Calculated properties

compound & case & functional & remark & log10(s$_{r}$) at 300 °C, with s$_{r}$ the reactive sticking coefficient without blocking by the layer \\
\hline
elementary step Ir(CH$_{2}$CHCH$_{2}$)$_{3}$* → Ir(CH$_{2}$CHCH$_{2}$)$_{2}$(CH$_{2}$CHCH)* + H* on O-covered Ir(111) with 5.0 preadsorbed O atoms per nm² & surface cell area 1.61 nm² & harmonic transition-state theory on RPBE//rev-vdW-DF2 & the barrier may be far too high, as the top wasn't joined to the reactant; the barrier may be too low, as DFT didn't follow the whole path; any barrier to entering the layer is left out; no saddle, as the path falls straight to the products; may be too fast, as any rise to the separated fragments isn't counted & -17.1 \\